DFT results

Calculations on neutral As_Sb in Ga₃As₂Sb (No. 8) (30-atom cell) with PBE yield a mean outward shift of the defect site's first shell of neighbours of -0.130 Å and a largest shift of a host atom of 0.136 Å.

With PBEsol, we obtain for a neutral Ta vacancy in Li2TaNbO6 (R3) (40-atom cell) a mean outward shift of the defect site's first shell of neighbours of 0.300 Å and a largest shift of a host atom of 0.627 Å.

Calculations on neutral V_O (site 3 of 5) in GeSiO₄ (No. 5) (36-atom cell) with r²SCAN yield a mean outward shift of the defect site's first shell of neighbours of -0.313 Å and a largest shift of a host atom of 0.715 Å.

With PBE, we obtain for a neutral O vacancy (site 1 of 5) in MgLa2GeO6 (Pmm2) (30-atom cell) a mean outward shift of the defect site's first shell of neighbours of -0.530 Å and a largest shift of a host atom of 0.691 Å.

Calculations on a neutral Mo vacancy in TaMoSe4 (Cm) (36-atom cell) with r2SCAN+rVV10 yield a mean outward shift of the defect site's first shell of neighbours of -0.171 Å and a largest shift of a host atom of 0.488 Å.

Calculations on a neutral Pb vacancy in antiperovskite Sr3PbO (Pm-3m) (40-atom cell) with PBEsol yield a mean outward shift of the defect site's first shell of neighbours of 0.043 Å and a largest shift of a host atom of 0.043 Å.

With PBE, we obtain for neutral V_In in InAlAsSb (No. 160) (28-atom cell) a mean outward shift of the defect site's first shell of neighbours of -0.178 Å and a largest shift of a host atom of 0.243 Å.

With PBE, we obtain for neutral V_Hf (site 2 of 2) in hafnium zirconium oxide Hf₃ZrO₈ (No. 121) (24-atom cell) a mean outward shift of the defect site's first shell of neighbours of 0.148 Å and a largest shift of a host atom of 0.190 Å.

Calculations on neutral V_In in InAlNSb (No. 160) (28-atom cell) with r²SCAN yield a mean outward shift of the defect site's first shell of neighbours of 0.535 Å and a largest shift of a host atom of 0.543 Å.

With PBEsol, we obtain for a neutral Ta vacancy in TaMo2B6 (P6/mmm) (36-atom cell) a mean outward shift of the defect site's first shell of neighbours of -0.057 Å and a largest shift of a host atom of 0.058 Å.

With PBEsol, we obtain for neutral V_N in tantalum niobium nitride TaNb₂N₃ (No. 189) (36-atom cell) a mean outward shift of the defect site's first shell of neighbours of 0.010 Å and a largest shift of a host atom of 0.016 Å.

With PBE, we obtain for neutral V_O (site 4 of 4) in hafnium zirconium titanium oxide HfZr₂TiO₈ (No. 35) (24-atom cell) a mean outward shift of the defect site's first shell of neighbours of -0.054 Å and a largest shift of a host atom of 0.194 Å.

Calculations on neutral V_Hf in hafnium titanium oxide HfTiO₄ (No. 119) (30-atom cell) with r²SCAN yield a mean outward shift of the defect site's first shell of neighbours of 0.173 Å and a largest shift of a host atom of 0.433 Å.

Calculations on neutral V_In in Hf₂InC MAX phase (32-atom cell) with r²SCAN yield a mean outward shift of the defect site's first shell of neighbours of -0.003 Å and a largest shift of a host atom of 0.029 Å.

Calculations on neutral V_Br in rock salt CsBr (No. 225) (32-atom cell) with PBEsol yield a mean outward shift of the defect site's first shell of neighbours of 0.024 Å and a largest shift of a host atom of 0.024 Å.

With PBEsol, we obtain for neutral V_Si (site 4 of 4) in GeSi₂N₄ (No. 6) (28-atom cell) a mean outward shift of the defect site's first shell of neighbours of 0.069 Å and a largest shift of a host atom of 0.202 Å.

With PBEsol, we obtain for neutral V_Fe in chromite (FeCr₂O₄) (28-atom cell) a mean outward shift of the defect site's first shell of neighbours of 0.093 Å and a largest shift of a host atom of 0.094 Å.

Calculations on a neutral Ru vacancy (site 4 of 5) in Ru5Pt3 (Pmm2) (32-atom cell) with PBE yield a mean outward shift of the defect site's first shell of neighbours of -0.011 Å and a largest shift of a host atom of 0.077 Å.

Calculations on a neutral Te vacancy (site 1 of 3) in Sb4SeTe5 (P-1) (30-atom cell) with r2SCAN+D3(BJ) yield a mean outward shift of the defect site's first shell of neighbours of -0.165 Å and a largest shift of a host atom of 0.436 Å.

Calculations on a neutral Ga-on-Al antisite in Cu2AlGaO4 (P-3m1) (32-atom cell) with PBE yield a mean outward shift of the defect site's first shell of neighbours of 0.058 Å and a largest shift of a host atom of 0.059 Å.

Calculations on neutral Ga_Sc in scandium gallium carbide ScGa₃C₃ (No. 194) (56-atom cell) with PBE yield a mean outward shift of the defect site's first shell of neighbours of -0.012 Å and a largest shift of a host atom of 0.030 Å.

With PBEsol, we obtain for neutral Ni_Co in Co-Ni-Fe compound Co₃NiFe₈ (No. 221) (24-atom cell) a mean outward shift of the defect site's first shell of neighbours of 0.014 Å and a largest shift of a host atom of 0.014 Å.

With PBEsol, we obtain for neutral Te_S (site 1 of 2) in Cd₂STe (No. 160) (32-atom cell) a mean outward shift of the defect site's first shell of neighbours of 0.196 Å and a largest shift of a host atom of 0.327 Å.

Calculations on neutral V_Br (4-fold site) in cesium lead bromide CsPb₂Br₅ (No. 140) (32-atom cell) with LDA yield a mean outward shift of the defect site's first shell of neighbours of -0.031 Å and a largest shift of a host atom of 0.064 Å.

Calculations on neutral V_Se (site 2 of 2) in Cd₂ZnS₂Se (No. 156) (36-atom cell) with PBEsol yield a mean outward shift of the defect site's first shell of neighbours of -0.384 Å and a largest shift of a host atom of 0.604 Å.

With r²SCAN, we obtain for neutral V_K in potassium platinum selenide KPt₂Se₃ (No. 166) (24-atom cell) a mean outward shift of the defect site's first shell of neighbours of -0.039 Å and a largest shift of a host atom of 0.068 Å.

Calculations on a neutral Ti vacancy (site 1 of 2) in ZrTi3Si8 (C222) (24-atom cell) with PBE yield a mean outward shift of the defect site's first shell of neighbours of -0.026 Å and a largest shift of a host atom of 0.144 Å.

With PBE, we obtain for a neutral Al-on-Mo antisite in A15 Mo3Al (Pm-3n) (32-atom cell) a mean outward shift of the defect site's first shell of neighbours of 0.001 Å and a largest shift of a host atom of 0.038 Å.

Calculations on a neutral Rb vacancy (next to 3 As, 1 P and 7 Rb) in Rb6PAs (P-6m2) (24-atom cell) with PBE yield a mean outward shift of the defect site's first shell of neighbours of -0.207 Å and a largest shift of a host atom of 0.758 Å.

With r²SCAN, we obtain for neutral v_Mo in V-Mo-Ru compound V₂MoRu (No. 225) (32-atom cell) a mean outward shift of the defect site's first shell of neighbours of -0.051 Å and a largest shift of a host atom of 0.051 Å.

Calculations on neutral V_Si (site 2 of 3) in Si₄GeSn₃ (No. 3) (32-atom cell) with r²SCAN yield a mean outward shift of the defect site's first shell of neighbours of -0.284 Å and a largest shift of a host atom of 0.637 Å.

With PBEsol, we obtain for neutral In_Ga in hexagonal InGaO₃ (No. 194) (30-atom cell) a mean outward shift of the defect site's first shell of neighbours of 0.134 Å and a largest shift of a host atom of 0.148 Å.